DFT results

SevenNet-0 (machine-learned potential) gives Ge substituting for Si (site 5 of 5) in HfCo2NiSi5 [P3m1] (1 in 20) a substitution energy of 0.42 eV. r2SCAN predicts that tetragonal TiGa2Al3 [P-4m2, no. 115] has a volume of 16.6 Å³ per atom. HSE03 predicts that HfTaC2 [P4/nmm] has a density of states within about 0.2 eV of the Fermi level of 0.227 states/eV per atom. PBEsol predicts that the (11-20) surface of VGe2 [P6222] (4.0 Å film) has a surface energy of 1.40 J/m². r2SCAN predicts that orthorhombic TaMoSi [Pnma, no. 62] has a lattice constant a of 6.798 Å, a lattice constant b of 3.367 Å, a lattice constant c of 8.057 Å, a density of 10.98 g/cm³, a mean distance to the nearest neighbour of 2.516 Å and a shortest distance between two atoms of 2.462 Å. TM predicts that a neutral Sn-on-S antisite (next to 3 Sn) in a sheet of HfSn2S3Se3 (27-atom cell) (remark: doubtful) has an ionization energy of 5.53 eV. r2SCAN+rVV10+SOC predicts that a substitutional antimony impurity at the silicon site (Sb(Si)) (4-fold site) in rhombohedral Mo2CoNiSi2 [R3m, no. 160] (1 in 8) (remark: doubtful: it includes the strain energy of another functional's geometry) has a substitution energy of 0.92 eV. r2SCAN gives the (100) orthorhombic BeHgS2 surface [Pmn2_1, no. 31] (5.5 Å film) a surface energy of 0.35 J/m². HSE06 predicts that the (010) surface of TiRuSi [Pnma] (3.9 Å film) has a calculated band gap of 0.00 eV. PBEsol predicts that a substitutional sulfur impurity at the oxygen site (S(O)) in cubic SrSiO3 (strontium metasilicate) [Pm-3m, no. 221] (1 in 24) has a calculated widest gap near the Fermi level of 2.238 eV and a calculated gap between filled and empty levels of 2.238 eV. N12 predicts that a neutral interstitial hydrogen atom (H(i)) in monoclinic Tl2PbZrS4 [C2/c, no. 15] (32-atom cell) (remark: doubtful) has a net spin moment of the cell of 0.045 μB and a largest spin moment on one atom of 0.011 μB. PBEsol predicts that Hf3Ni2Ge4 [C2/m] has a density of states within about 0.4 eV of the Fermi level of 0.444 states/eV per atom. PBEsol gives Zr substituting for Ta in Ta3W5 [Im-3m] (1 in 12) a density of states within about 0.4 eV of the Fermi level of 0.596 states/eV per atom. EAM (force field) gives the (11-20) surface of FeCo3Pd2 [P3m1] (3.9 Å film) a surface energy of 1.97 J/m². PBEsol+DMFT predicts that a substitutional cadmium impurity at the vanadium site (Cd(V)) in tetragonal MgV2O4 [I4_1/amd, no. 141] (1 in 8) has a largest lasting moment of a d shell in the paramagnet of 1.842 μB and a largest instantaneous moment of a d shell of 2.103 μB. PBEsol predicts that a neutral magnesium interstitial (Mg(i)) in tetragonal LiMgBN2 [I-4m2, no. 119] (45-atom cell, from the pure elements) has a formation energy of 2.30 eV.